Calculated properties

G0W0@ωB97X-D3(BJ)//ωB97X-D3(BJ) gives gaseous TaCl4(Me-amd) (name: tetrachloro(N,N'-dimethylacetamidinato)tantalum) (remark: not checked against measurements) a binding energy of occupied level 1 (counted from the highest, with levels of like energy grouped) of 9.1 eV, a binding energy of occupied level 2 (counted from the highest, with levels of like energy grouped) of 10.6 eV, a binding energy of occupied level 3 (counted from the highest, with levels of like energy grouped) of 10.8 eV, a binding energy of occupied level 4 (counted from the highest, with levels of like energy grouped) of 10.9 eV, a binding energy of occupied level 5 (counted from the highest, with levels of like energy grouped) of 11.3 eV and a binding energy of occupied level 6 (counted from the highest, with levels of like energy grouped) of 11.8 eV.

LC-ωPBE-D3(BJ)/SMD//B3LYP-D4 gives the splitting of Sn(OH)-OSnOH (SnO model cluster) at the Sn–O bond by H2O2 (its O–O bond remaining unbroken) under aqueous conditions (3 additional explicit H₂O, etchant at 1 mol L⁻¹, alternative pathway (direct, no adduct) rather than the lowest found) (remark: this method missed its lab check; the metal has fewer neighbors than in many solids, so may react far more easily than its film; the metal may hold too few waters; ωB97M-V's barriers on metals are below measured ones; forms with a further bridge, which can be much lower, were left out) a Gibbs energy barrier at 25 °C (largest rise from the reactants or any minimum reached first) of 44.7 kJ/mol.

PBE0-D3(BJ) on r2SCAN+rVV10 geometries predicts that the reaction Si-O + NH3 → Si-NH2 + H-O of one molecule with one Si-O bond in a-Zn2SiO4 (for cleavage of one typical Si–O bond of length 1.64 Å, Si center bound to 4 O, departing O bound to 1 Si and 2 Zn, angles at O of 121° and 125° to the bond) (remark: barely checked against measurements; a learned potential made the glass; other bonds change too; probably about 0.2 eV too low, to judge by coupled cluster on molecules; the search is unsure in glasses with a metal; the highest of 2 saddles; includes the molecule's move from another atom, where it may react more easily; a higher saddle may lie on the way) has an activation barrier (from the molecule's lowest state beside the bond) of 1.32 eV.

r2SCAN predicts that an extra Mo atom in amorphous WN (relaxed from the largest voids, mean over sites) (remark: not checked against measurements; a learned potential made the glass) has a solution energy (against bulk Mo) of 0.00 eV.

r2SCAN gives substitutional Te on the P site at the In-core 90° Shockley partial in InP (indium(III) phosphide) (#216) (Burgers vector 1/6⟨112⟩, line along ⟨110⟩, glide plane (111), core structure: glide set, with the double-period reconstruction, one defect per 16.7 Å of line) a distance from Te to its nearest atom (in the bulk, charge +1) of 2.86 Å and a Löwdin charge of Te (in the bulk, charge +1) of 0.07 e.

ωB97X-D3(BJ) predicts that the formation of Ni(SiHCl2)Cl from NiCl2 and SiHCl via gas-phase insertion (remark: an atom bridges the metal and another atom in the product) has a Ni-Cl distance (broken bond, in the product) of 3.59 Å, a Ni-Cl Mayer bond order (broken bond, in the product) of 0.03, a Ni-Si distance (new bond in the product) of 2.07 Å, a Ni-Si Mayer bond order (new bond in the product) of 1.06, a Si-Cl distance (new bond in the product) of 2.02 Å and a Si-Cl Mayer bond order (new bond in the product) of 1.23.

DD-r2SCAN gives a substitutional Ni impurity at the Al site in rhombohedral perovskite LAO (net spin moment: 1 μB for charge 0, 2 μB for charge -1) (remark: such values missed their lab check) a vertical emission energy if radiative (electron capture at charge 0) of 3.16 eV, a vertical photoionization energy (electron release from charge -1) of 5.67 eV, a vertical emission energy if radiative (hole capture at charge -1) of 0.57 eV and a vertical photoionization energy (hole release from charge 0) of 3.09 eV.

r2SCAN+rVV10//rev-vdW-DF2 predicts that the reaction AlCl3* → AlCl2* + Cl* on Al-terminated Al3Ta(110) precovered with 8.6 CH3 per nm² (surface cell area 1.4 nm²) (remark: the same calculation in rev-vdW-DF2 missed its lab check on clean surfaces' barriers; an adsorbed state may be short-lived; the layer has a lower arrangement that the search missed; no saddle was found on the path) has an energy of the proposed path's top above the adsorbed reactant of 1.58 eV.

PBEsol (partly with r2SCAN force constants) + T-matrix and Boltzmann transport gives a substitutional Cr impurity at the Sn site in cassiterite (stannic oxide) (neutral defect with 2 unpaired electrons, concentration 1 × 10²⁰ cm⁻³) (remark: the same calculation in r2SCAN missed its lab check; leaves out scattering by the defect's spin or reorientation; sensitive to a small gap between the defect's levels) a mean phonon-defect scattering rate (1.5 THz) of 0.94 ns⁻¹, a mean phonon-defect scattering rate (2 THz) of 3.0 ns⁻¹, a mean phonon-defect scattering rate (3 THz) of 23 ns⁻¹, a mean phonon-defect scattering rate (4 THz) of 47 ns⁻¹, a mean phonon-defect scattering rate (6 THz) of 73 ns⁻¹ and a mean phonon-defect scattering rate (8 THz) of 140 ns⁻¹.

r2SCAN predicts that a P vacancy with added F near the interface of Al2O3 on In-terminated InP(001) (2.0 Å into the InP from interface 1, the upper cation-terminated (001) face of InP against Al2O3) (remark: one site in one model; shallow levels aren't counted; includes a wider rearrangement of the stack; its depth differs with its charge) has a stable charge with the Fermi level at the VBM of InP of 2 e and a stable charge with the Fermi level at the CBM of InP of 0.00 e.

LDA gives wurtzite-structure AlN containing 16.7 at.% magnesium and 16.7 at.% zirconium relative to total cations (biaxially strained (-1%) (0001) film, single Al32Mg8Zr8N48 SQS, coherent polarization reversal through the layered hexagonal phase) (remark: not checked against measurements) a switching barrier of 286.5 meV per formula unit, an energy of the reversed state relative to the start, with the dopants left in place of -6.3 meV per formula unit and a spontaneous polarization (half the charge switched along c) of 121.1 μC/cm².

r2SCAN predicts that Pd on Si's site at the 90° Shockley partial in Si (Fd-3m) (Burgers vector 1/6⟨112⟩, line along ⟨110⟩, glide plane (111), core structure: glide set, with the single-period reconstruction, one defect per 15.4 Å of line) (remark: this method missed its lab check) has a binding energy to the dislocation (positive if they attract, Fermi level 0.08 eV above the valence band) of 1.58 eV and a binding energy to the dislocation (positive if they attract, Fermi level 0.59 eV above the valence band) of 1.74 eV.